[HISS] In vacancy near the Al2O3/As-terminated In0.5Ga0.5As(001) interface, 5.4 Å toward the In0.5Ga0.5As interior from interface 2, at the lower, As-terminated (001) face of In0.5Ga0.5As against Al2O3, 4 As neighbour shell (remark: one site in one model; the defect moves or rebonds away from this site; the same calculation in HSE06 missed its lab check): (+3/+1) charge transition level above the VBM of In0.5Ga0.5As = 0.16 eV, (+1/-1) charge transition level above the VBM of In0.5Ga0.5As = 0.39 eV